| compound | symmetry | case | theory | remark | result |
|---|---|---|---|---|---|
| Co8V | I4/mmm | point defect H_i×, 27-atom host supercell | DFT (LDA) | doubtful | density of states N(E) averaged over approximately E_F ± 0.4 eV 1.323 states/eV per atom; spin polarization near the Fermi level -41.24 %; total spin moment per cell 27.18 μ_B; maximum site-projected spin moment 1.293 μ_B |
| Cu2AgPt9 | P4/mmm | point defect Ag_Cu×, 48-atom host supercell | DFT (r2SCAN) | - | mean outward relaxation of the nearest neighbours around the defect 0.047 angstrom; maximum atomic displacement in the host lattice 0.053 angstrom |
| PtTaSSe3 | P3m1 | point defect Se_S×, 24-atom host supercell | AM05 | - | density of states N(E) averaged over approximately E_F ± 0.4 eV 0.380 states/eV per atom |
| Hf3Cd2MgN6 | P31m | - | SevenNet-l3i5 (machine-learned potential) | - | V/N 13.4 Å³/atom |
| Ni3Ge2 | P2/c | point defect As_Ge (6-fold site), 1 out of 12 | MS-PBEl | doubtful: it includes the strain energy of another functional's geometry | energy of substitution 0.33 eV |
| Co3Cu4Ni | Pm | - | EAM (force field) | - | modulus of rigidity (Hill average) 64.66 GPa; Young's modulus (Voigt–Reuss–Hill average) 168.3 GPa; highest zone-center phonon frequency of the computed cell 301.4 cm^-1; alloy formation enthalpy from the P2/m parent compounds Co3Ni5 and Co3Cu5 5.168 meV per atom; Poisson's ratio from the Hill-averaged bulk and shear moduli 0.302; longitudinal sound velocity v_l (polycrystalline) 5.057 km/s |
| TiCu3S4 | I-42m | neutral S-on-Ti antisite, 32-atom cell | HSEsol | - | density of states N(E) averaged over approximately E_F ± 0.4 eV 0.452 states/eV per atom |
| orthorhombic perovskite calcium hafnium oxide | - | point defect N_O (next to 2 Ca and 2 Hf), 1 out of 24 | HISS | doubtful | calculated largest spacing between adjacent energy levels near the Fermi level 3.492 eV |
| Fe3C-type Pt3Si(100) slab | - | 11.0-Å-thick slab | r2SCAN+rVV10 | doubtful: it includes the strain energy of another functional's geometry | surface formation energy 2.13 J m⁻² |
| Ge2TeSe2S4 | C2/m | - | r2SCAN+rVV10 | - | alloy formation enthalpy from the C2/m parent compounds Ge2TeSe6 and Ge2TeS6 19.13 meV per atom |
| Ta2Ba3O7 | I4/mmm | - | hybrid DFT (HSE06) | - | formation energy -2.88 eV per atom |
| ordered InP0.5As0.25Sb0.25 | Amm2 | - | hybrid DFT (HSE06) | - | calculated largest spacing between adjacent energy levels near the Fermi level 0.424 eV; calculated energy of the lowest unoccupied state relative to the highest occupied state 0.424 eV |
| BaZnAl3 | I-4m2 | - | DFT (LDA) | doubtful: it includes the strain energy of another functional's geometry | formation energy -0.23 eV per atom |
| NiCrN2 | I-42d | point defect V_Cr×, pure-element reservoirs, 32-atom supercell | MACE-MPA-0 (machine-learned potential) | - | defect formation enthalpy ΔH_f 3.18 eV |
| AgPd4(010) slab | Immm | 7.8-Å-thick slab | hybrid DFT (HSE06) | - | WF 4.97 eV |
| V2TiC2 | Immm | - | MACE-MPA-0 (machine-learned potential) | without LO-TO splitting | highest-frequency Γ mode without LO–TO splitting 655 cm^-1 |
| RbK2Br3 | P1 | - | evGW@r2SCAN | - | calculated band gap E_g 7.44 eV |
| ZnCdSiO4 | Cm | point defect Sb_Zn (3-fold site), 1 out of 4 | PBEsol+D3(BJ) | doubtful: it includes the strain energy of another functional's geometry | energy of substitution 1.88 eV |
| La3Cu | Pnma | (100) surface, 3.5 Å film | r2SCAN+SOC | - | density of states N(E) averaged over approximately E_F ± 0.2 eV 1.873 states/eV per atom |
| MoWSnSeS5 | Cm | - | DFT (LDA) | doubtful: it includes the strain energy of another functional's geometry | alloy formation enthalpy from the Cm parent compounds SnWMoS6 and SnWMoSe6 -3.139 meV per atom |
| InMo3S3(0001) slab | P63/m | 4.4-Å-thick slab | DFT (LDA) | - | WF 4.81 eV |
| CuAgIrY3Mg3 | P3 | point defect C_i×, pure-element reservoirs, 27-atom supercell | MACE-MPA-0 (machine-learned potential) | - | defect formation enthalpy ΔH_f 0.86 eV |
| Hf2ZrTiS8 | P3m1 | neutral S vacancy (site 2 of 8), 36-atom cell | r2SCAN+D3(BJ)-ATM | - | calculated energy of the lowest unoccupied state relative to the highest occupied state 0.000 eV |
| AmP | Fm-3m | (110) surface, 10.0 Å film | HSEsol | - | WF 3.43 eV |